HSE06 hybrid DFT run on rhodium(III) oxide hydroxide (Pmn21, No. 31) finished: calculated VBM–CBM gap = 2.77 eV
r2SCAN meta-GGA run on Sr2MgAl3Ge4 (P-4m2, No. 115) finished: Sr 4d contribution to N(E_F) in states per eV per Sr atom = 0.19, Al 3p contribution to N(E_F) in states per eV per Al atom = 0.23, Ge 4s contribution to N(E_F) in states per eV per Ge atom = 0.061, Ge 4p contribution to N(E_F) in states per eV per Ge atom = 0.19
r2SCAN+rVV10 shifted to the HSE06 gap run on RbCd2Cl5 (Cmcm) finished: refractive index n (λ → ∞) = 1.79, high-frequency dielectric constant = 3.21, real part of the complex refractive index at 589 nm = 1.83, optical birefringence (λ → ∞) = 0.024, double refraction for 589 nm light = 0.027, Abbe number = 35
r2SCAN meta-GGA run on ordered Ba0.75Sr0.25Si2O2N2 (P1, No. 1) finished: EFG V_zz (Sr) = 8.58 ×10²¹ V/m², η_Q(Sr) = 0.46, Sr quadrupolar coupling magnitude = 63.3 MHz, highest zero-field quadrupole resonance frequency of the Sr nuclei = 10.4 MHz
r2SCAN meta-GGA run on MgTiRhZn (P4mm, No. 99) finished: imaginary dielectric function ε_2 (interband only) at 0.5 eV = 29, imaginary dielectric function ε_2 (interband only) at 0.75 eV = 35, imaginary dielectric function ε_2 (interband only) at 1 eV = 27, imaginary dielectric function ε_2 (interband only) at 1.25 eV = 31, imaginary dielectric function ε_2 (interband only) at 1.5 eV = 25, imaginary dielectric function ε_2 (interband only) at 2 eV = 21
r2SCAN meta-GGA run on LuZn3GaO6 (R3m, No. 160) finished: electron effective mass for density of states calculations = 0.30 m_e, CB effective density of states at room temperature = 4.2e+18 cm^-3, energy separation between the two lowest conduction bands = 1.46 eV, hole effective mass = 2.3 m_e, hole density-of-states effective mass = 4.0 m_e, N_v at room temperature = 2e+20 cm^-3
r2SCAN+rVV10 run on AmIF (P4/nmm, No. 129) finished: average volume per atom = 25.4 Å^3/atom
r2SCAN meta-GGA run on K3PaSn2O6 (P-3m1, No. 164) finished: O quadrupolar coupling magnitude = 2.99 MHz, highest zero-field quadrupole resonance frequency of the O nuclei = 0.893 MHz
r2SCAN+rVV10 run on C6H18Cl2N18NiO4 (P3, No. 143) finished: band gap pressure coefficient = -11.5 meV/GPa, calculated volume deformation potential of the band gap a_V = 0.27 eV, calculated slope of the minimum direct gap vs. ln(V/V_0) = -0.73 eV, inverse volume compressibility = 23.9 GPa
r2SCAN+rVV10 run on Pb2In3PaTe6 (C2/m, No. 12) finished: average Bader volume of Pb = 27.9 Å³, average Bader volume of In = 29.1 Å³, average Bader volume of Pa = 22.9 Å³, average Bader volume of Te = 40.9 Å³
r2SCAN meta-GGA run on Hf4AgN2 (Cmcm, No. 63) finished: average Bader volume of Hf = 14.5 Å³, average Bader volume of Ag = 24.5 Å³, average Bader volume of N = 12.6 Å³
r2SCAN+U+rVV10 run on FePtCl6·6H2O (P-1, No. 2) finished: enthalpy of formation = -1.04 eV per atom